We ran DFT-HSE06 on ordered YIn0.5Ga0.5N2 [No. 38] and found that its ΔEf is -0.76 eV atom⁻¹.

When BiSbIn2O6 [Pmn21] is calculated with HLE16, the effective mass of electrons is 0.88 m_e.

We ran EAM (force field) on WAu3 [Pmmm] (on the lattice of WPt3) and found that its lowest zone-centre optic mode frequency (negative when imaginary) is 48.19 cm-1.

We ran DFT-PBEsol on BIn2NP2 [No. 8] (-2.25% [001] uniaxial strain) and found that its mean atomic volume is 16.7 Å3/atom.

We ran HISS on HfInNiRh [No. 216] (fixed HfRuRhIn cell) and found that its calculated bandgap is 0.00 eV.

We ran DFT-r2SCAN on CdMg2O3 [No. 164] (remark: doubtful) and found that its c-axis lattice thermal conductivity at 300 K is 8.332 W/m·K.

When ordered Hg0.5Cd0.25Zn0.25Te [No. 82] is calculated with DFT-PBEsol, the elastic modulus C44 is 22.35 GPa, the Poisson's ratio (Voigt–Reuss–Hill average) is 0.337, the longitudinal wave speed cL in a polycrystal is 3.057 km/s, the transverse sound velocity vt of the polycrystalline aggregate is 1.516 km/s and the Debye temperature from elastic constants is 158.6 K.

We ran OFR2 on BAl4Sb5 [Cm] and found that its mean atomic volume is 26.7 Å3/atom.

When C3TiZr5 [No. 146] is calculated with DFT-PBEsol (remark: without LO-TO splitting), the highest Γ-point phonon frequency is 590 cm-1.

When ordered K0.25Rb0.25Li0.5I [No. 38] is calculated with rSCAN, the effective mass of electrons is 0.34 m_e.

When ordered In0.5Ga0.5P0.25As0.75 [No. 160] is calculated with DFT-PBEsol (remark: without LO-TO splitting), the highest Γ-point phonon frequency is 318 cm-1.

When Sc2PBi [P63/mmc] is calculated with DFT-r2SCAN, the lowest zone-centre optic mode frequency (negative when imaginary) is 58.58 cm-1.

When Ga2GeSe [No. 122] is calculated with MACE-MPA-0+D3(BJ) (machine-learned potential), the lowest zone-centre optic mode frequency (negative when imaginary) is 46.74 cm-1.

We ran SCAN+rVV10 on NaCdP [F-43m] and found that its mean atomic volume is 21.1 Å3/atom.

We ran PBEsol+DMFT on FeGa2Rh3 [No. 123] and found that its calculated bandgap is 0.00 eV.

We ran optB86b-vdW on O2PtRb2 [No. 71] and found that its effective mass of electrons is 1.70 m_e.

When CsH6IrSr [No. 216] is calculated with DFT-PBEsol, the mean atomic volume is 14.7 Å3/atom.

When CGe4Si5 [No. 160] (-3% [0001] uniaxial strain) is calculated with DFT-r2SCAN, the density of states N(E) averaged over approximately EF ± 0.2 eV is 0.052 states/eV per atom, the strain energy Es is 11.57 meV per atom and the uniaxial tensile stress (negative in compression) is -6.470 GPa.

We ran DFT-HSE06 on CoIrTa10 [No. 12] and found that its density of states N(E) averaged over approximately EF ± 0.4 eV is 0.567 states/eV per atom, its spin polarisation in the vicinity of the Fermi level is 6.02 %, its frequency of the highest optical mode at Γ in the computed cell is 212.9 cm-1 and its largest atomic spin magnetic moment is 1.825 μB.

We ran DFT-PBEsol on Sc3SeTe2 [No. 71] and found that its density of states N(E) averaged over approximately EF ± 0.2 eV is 0.641 states/eV per atom, its G_VRH is 34.56 GPa, its VRH-averaged elastic modulus E is 89.64 GPa, its Poisson's ratio (Voigt–Reuss–Hill average) is 0.297, its longitudinal wave speed cL in a polycrystal is 4.593 km/s and its transverse sound velocity vt of the polycrystalline aggregate is 2.468 km/s.

When WMo3 [P4/nmm] is calculated with DFT-r2SCAN, the mean atomic volume is 15.7 Å3/atom.

We ran DFT-PBEsol on AuCCrLu2 [No. 123] (P = 4 GPa) and found that its density of states N(E) averaged over approximately EF ± 0.2 eV is 0.497 states/eV per atom and its spin polarisation in the vicinity of the Fermi level is 16.25 %.

When AgCoInSe3 [No. 8] is calculated with TASK (remark: not the ground state), the magnetic moment per atom is 0.50 μ_B/atom.

When AgSnSr [No. 194] (fixed BaAgSn cell) is calculated with rev-vdW-DF2, the density of states N(E) averaged over approximately EF ± 0.2 eV is 0.957 states/eV per atom.

We ran DFT-PBEsol on YRhPtPd [Pmmm] and found that its lowest zone-centre optic mode frequency (negative when imaginary) is 113.1 cm-1, its electron-phonon coupling strength λ is 0.400 and its average distance an electron travels between collisions at 300 K is 4.827 nm.

We ran DFT-r2SCAN on C4Mo3Ti [No. 65] and found that its ΔEf is -0.25 eV atom⁻¹.

When MoNbSi4 [No. 12] is calculated with DFT-PBEsol, the calculated bandgap is 0.00 eV.

When AgAuScY [No. 99] is calculated with DFT-r2SCAN, the resistivity–mean free path product in the basal plane is 11.05 10⁻¹⁶ Ω m² and the c-axis resistivity scaling figure of merit (ρ0λ) is 17.43 10⁻¹⁶ Ω m².

We ran DFT-PBEsol on ordered Mg0.375Zn0.625S0.625Se0.375 [No. 156] and found that its ΔEf is -0.98 eV atom⁻¹.

When half-Heusler HfIrAs [F-43m] is calculated with BEEF-vdW, the frequency of the highest optical mode at Γ in the computed cell is 203.4 cm-1.

When K2Li2TiTe4 [C222] is calculated with DD-RSH-CAM, the calculated minimum direct energy gap is 2.586 eV.

We ran DFT-PBEsol on CuNi4Pd3 [No. 166] and found that its bulk modulus is 206 GPa.